Calculated properties

Calculations on a free-standing (101) film of 6 cation layers cut from tetragonal (P42/nmc) HfO2 (indexed on a 3.6 × 3.6 × 5.2 Å cell, bare, doped with 2 Nd for Hf and 1 O vacancy per 45 Å² cell, dopants in the outermost cation layer) with PBEsol on r²SCAN+rVV10 geometries (remark: not checked against measurements; the doped film is only metastable) yield a solution energy (taking up hexagonal Nd2O3 and giving off monoclinic HfO2) of -1.036 eV per Nd and a doping-induced shift of the dopant-side vacuum level relative to the far-side vacuum level of -0.33 eV.